Computed values

Formula	Symmetry	System	Method	Remark	Result
amorphous Ga-Zn-O with Ga:Zn = 1:5	-	H atom (neighbours Ga at 1.61 Å (which has 3 O), Zn at 1.78 Å (4 O); nearest O at 2.60 and 2.65 Å) at an O vacancy holding one H (charge +1; as H on metal; the missing O was bonded to 1 Ga and 3 Zn; nearest metals Zn at 1.9 Å, Ga at 2.0 Å, Zn at 2.0 Å, Zn at 2.4 Å and Zn at 3.1 Å)	r²SCAN	such values missed their lab check, which had only other elements; a learned potential made the glass	²H quadrupole coupling constant C_Q 0.071 MHz; quadrupole asymmetry parameter η 0.33
perovskite cell of 8 BaTiO3 units with co-substitution of 1 Ba by La and 1 O by N	-	lowest arrangement found, stress-free, space group Cm	r2SCAN+rVV10	not checked against measurements	average Ba bond length 2.830 Å; length of the shortest bond to any barium atom 2.740 Å; effective co-ordination number of barium 11.9; maximum Ba displacement from the ideal position 0.11 Å; average La bond length 2.727 Å; length of the shortest bond to any lanthanum atom 2.584 Å
monoclinic hafnium(IV) oxide	-	Os atom occupying a Hf lattice site (Os_Hf), charge 0, spin 1, about C1 symmetry, nucleus: Hf with 7 O at 2.04 to 2.29 Å, 3.35 Å from the atom with the most spin, mean of 2 alike	HSE	hardly checked against measurements for such a metal; the isotropic part lacks core polarization	Hf-177 isotropic HFCC 8.19 MHz; ¹⁷⁷Hf dipolar HFC A_dip (A∥ = A_iso + 2A_dip) 0.47 MHz
elementary step N2H4* ⟶ NH2NH* + H* on a Rh(111) surface precovered with hexafluoroacetylacetonate at 1.3 nm⁻²	-	1.57 nm² cell, hfac: hexafluoroacetylacetonate	rev-vdW-DF2	this method missed its lab check on clean surfaces' barriers; the clean surface's cell may differ in width	change in transition-state energy from the clean surface, with both energies relative to the gas -0.35 eV
the gas-phase abstraction Si(CH3)4 + Cl → Si(CH2)(CH3)3 + HCl	-	-	r2SCAN-D4//ωB97X-D3(BJ)	-	enthalpy of reaction at 298 K -22.3 kJ mol⁻¹
protolysis WOF4 + CH3CH(CH3)OH → WO(CH3CH(CH3)O)F3 + HF (gas phase)	-	-	ωB97X-D3(BJ)	-	length of the reacting W–F bond in the first reactant 1.85 Å; W-F Mayer BO (reacting bond, reactant 1) 1.02; Hirshfeld charge of W in the first reactant 1.01 e; length of the reacting H–O bond in the second reactant 0.96 Å; Mayer's bond order for the reacting hydrogen-oxygen bond in the second-listed reactant 0.98
periodic bulk crystal of ZnF2	P42/mnm	etch reaction ZnF2(s) + 2 CF3COOH(g) → Zn(CF3COO)2(g) + 2 HF(g)	rev-vdW-DF2//r2SCAN+rVV10	only r2SCAN+rVV10 has a lab check's verdict	overall reaction energy per removed atom 1.86 eV
Ti (titanium)	P63/mmc	free-standing (10-10) nanofilm (thickness 1.78 nm), 14 atomic layers, both faces Ti-terminated and cut 0.85 Å above the next layer	RPBE on rescaled r2SCAN geometries	this method missed its lab check on elements' work functions	work function 3.75 eV